Formula  Space group  Case  Theory  Remark  Result
amorphous InGaO_x (In/Ga = 3/1)  -  O atom (bonded to 2 In and 1 Ga; 3.19 Å from the defect) (the higher in coupling of 2 such) at an O vacancy (charge 0; the missing O was bonded to 3 In and 1 Ga; nearest metals In at 1.9 Å, In at 2.2 Å, In at 2.5 Å, Ga at 3.1 Å and Ga at 3.5 Å)  r2SCAN  such values missed their lab check; a learned potential made the glass; it may ionize in a larger cell; includes a lasting rearrangement of the glass  ¹⁷O quadrupole coupling constant (C_Q) 5.00 MHz; asymmetry parameter of the nuclear quadrupole interaction 0.80
4-layer stack of H-MoTe2 in AbA BcB CaC AcA stacking  -  anion positions in capital letters, lowest atomic plane first  optB86b-vdW  not checked against measurements  a (fixed at the monolayer value) 3.518 angstrom; interlayer binding energy per interface 25.31 meV/Å²; potential step ΔV (upper minus lower vacuum) -114.3 mV; out-of-plane 2D polarization (positive upward) -1.012 pC/m
clean Si(100)-p(2×2) with buckled dimers  -  surface Si atom (bonded to 3 Si, and to Pt of the adsorbate; 0.2 Å below the adsorbate-free surface's top heavy atom) beside intact adsorbed Pt(MeCp)Me3, adsorbate coverage of 0.85 per nm²  PBEsol ΔSCF on r²SCAN+rVV10 geometries  its lab check passed, but had no case like this; partly dissociated, with a bond stretched by over 18%; at best metastable, as a reacted form is lower  Si 2p3/2 binding energy (referenced to the vacuum level of the adsorbate-free surface, calibrated to one measured line) 104.02 eV; XPS chemical shift of Si 2p3/2 from the substrate component -0.32 eV
ZrSi2  Cmcm  Co on Si's site, the 4c Si site whose nearest neighbor is Si at 2.39 Å  RPBE  it's magnetic in only some functionals  μ_Co of the defect atom (local, > 0 if aligned with the cell moment) 0.62 Bohr magnetons
P42/nmc-phase ZrO2 whose cation sites are 3.12% La and whose anion sites are 1.56% Cl  -  cell and ions relaxed to zero stress, single Zr31LaO63Cl SQS cell  r²SCAN+rVV10  the tetragonal cell is distorted, and is tetragonal only on average  average volume per cation 34.67 Å3
4H-SiC  -  Hf atom occupying a C lattice site, Wyckoff position 2b, coordinated by 4 Si at an average distance of 1.88 Å, chemical potentials referenced to the elemental phases (Δμ_i = 0)  HSE06  a hybrid suits this metal reservoir poorly; not checked against measurements  formation energy for E_F in the middle of the band gap 8.74 eV; stable charge state q at midgap E_F 2 e; E_f(q = +3, E_F = E_VBM) 5.42 eV; E_f(q = +2, E_F = E_VBM) 5.60 eV; E_f(q = +1, E_F = E_VBM) 7.51 eV; E_f(q = 0, E_F = E_VBM) 9.81 eV
the gas-phase reaction Ti(C5Me5)(NEt2)3 → Ti(C5Me5)(NEt2)2 + NEt2  -  -  a collision-limit estimate on PBE0-D3(BJ)  not checked against measurements  log₁₀ of the upper-bound high-pressure-limit rate coefficient in s⁻¹ at 200 °C -1.9; log₁₀ of the upper-bound high-pressure-limit rate coefficient in s⁻¹ at 300 °C 2.2; log₁₀ of the upper-bound high-pressure-limit rate coefficient in s⁻¹ at 400 °C 5.1
clean Ru(0001) single-crystal surface  -  ordered monolayer of the thiol C10H5F17S (R-SH → RS* + ½ H2, R = 1H,1H,2H,2H-perfluorodecyl), 2-molecule cell, 3.17 molecules/nm²  optB88-vdW on rev-vdW-DF2 geometries  this kind of calculation missed its lab check; such changes were mostly too negative; noisy by about 0.05 eV  work function change upon coating -0.34 eV
clean Cu(100) single-crystal surface  -  ordered monolayer of the alkyne C6H10 (R-C≡CH → RCC* + ½ H2, R = butyl), 1-molecule cell, 3.94 molecules/nm²  optB88-vdW on rev-vdW-DF2 geometries  this kind of calculation missed its lab check; such changes were mostly too negative; noisy by about 0.05 eV  work function change upon coating -1.53 eV
CH3CH(CH3)NCHCH3 adsorbed on Al/Ni-terminated NiAl(110)  -  -  detailed balance with unit sticking on rev-vdW-DF2  this method missed its lab check on binding energies  log10 of the rate constant for desorption in s⁻¹ at 200 °C 7.5; log10 of the rate constant for desorption in s⁻¹ at 300 °C 9.2; log10 of the rate constant for desorption in s⁻¹ at 400 °C 10.3
gaseous OsO3F2  -  name: difluorotrioxoosmium  ωB97M-V//ωB97X-D3(BJ)  -  ΔE_relax (anion, neutral geometry → anion geometry) -0.31 eV
polycrystalline fluorite NiSi2 interconnect line with a 1 nm nonconducting liner  -  trench twice as deep as wide, 295 K, diffuse walls, grain length three times the conductor's width  PBEsol + a Boltzmann-Landauer line model  not checked against measurements; some of the line model's inputs missed their lab checks; the grain boundaries' resistance may not be converged  R_line per unit length at trench CD = 12 nm 1350 Ω/μm
[Pb(C2H4O7P2)(H2O)]2- (solvent: water)  -  pyramidal, with the ion at the apex, singlet, ligand bound by 3 phosphoryl O, protonated at alcohol O; ligand, in any protonation state: 1-hydroxyethane-1,1-diphosphonate  ωB97M-V/SMD//B3LYP-D4 with 12 explicit outer waters  -  total IAO charge on the outer water molecules -0.67 e
Nb/N co-substituted polar orthorhombic HfO2, Nb at 12.5% of the cation sublattice and N at 6.25% of the anion sublattice  -  zero stress, single Hf28Nb4O60N4 SQS cell, homogeneous polarization switching with polar and spacer layers interchanged  r2SCAN  not checked against measurements  energy barrier to polarisation reversal, ΔE_b 68.6 meV per formula unit; E_reversed − E_initial (dopants fixed in place) 36.0 meV per formula unit; P_s along c (ΔP/2) 52.8 μC/cm2
ZrO2 in the monoclinic P21/c structure, Ca content 3.12% of cation sites, oxygen-vacancy content 1.56% compensating and 1.56% uncompensated, per oxygen site  -  cell and ions relaxed to zero stress, single Zr31CaO62 SQS cell  r²SCAN+rVV10  not checked against measurements  tr(ε^S)/3 (static, relative) 19.7; ⟨ε_∞⟩ 5.03; lowest principal static κ at fixed strain 16.2; ε_2^S (static, ε_1^S ≤ ε_2^S ≤ ε_3^S, principal values) 20.7; largest principal static ε_r at constant strain 22.1
MoO2NBr adsorbed on Mo/N-terminated β-Mo2N(001)  -  -  rev-vdW-DF2  this method missed its lab check  ΔE_form, energy zero set by solid Mo and HBr, NH3, H2O and H2 gases -3.92 eV